DFT results

MACE-MPA-0 (machine-learned potential) run on CaIr2O6 [P-31m] finished: mean atomic volume = 14 Å^3/atom
OFR2 run on PbRh₁₀Sn [C2/m], under uniaxial strain of +2% in the [100] direction finished: mean atomic volume = 15 Å^3/atom
DFT (LDA) run on F₂N₂Zn [C2/m], under an applied pressure of 0.5 GPa finished: mean atomic volume = 12 Å^3/atom
HSE12s run on AlCu₂Pt [F4̄3m] finished: mean atomic volume = 13 Å^3/atom
DFT-HSE06 run on HfO₆Pb₂Zr [R3m] finished: mean atomic volume = 15 Å^3/atom
PET-MAD-S 1.6 (machine-learned potential) run on C₂InSSc₄ [P6̄m2] finished: mean atomic volume = 17 Å^3/atom
DFT-r2SCAN run on MgHg2Te3 [Imm2] finished: mean atomic volume = 35 Å^3/atom
DFT-r2SCAN run on AgHfSn₂ [P4/mmm] finished: mean atomic volume = 21 Å^3/atom